amorphous InGaZnO4, O atom (bonded to 2 In, 1 Ga and 1 Zn; 3.06 Å from the defect) at an O vacancy (charge +2; the missing O was bonded to 1 In, 1 Ga and 1 Zn; nearest metals In at 2.2 Å, Ga at 2.4 Å, Zn at 2.7 Å, Zn at 2.8 Å and In at 3.2 Å) / DFT (r2SCAN) (remark: not checked against measurements; a learned potential made the glass; without the cell's charged background, about 0.2 eV higher per unit of positive charge; with the core hole its sign may differ) / initial-state contribution to the O 1s binding energy shift from the average over O atoms in the defect-free film: 0.28 eV / O 1s BE shift (initial state only, same atom, defective minus pristine): 0.22 eV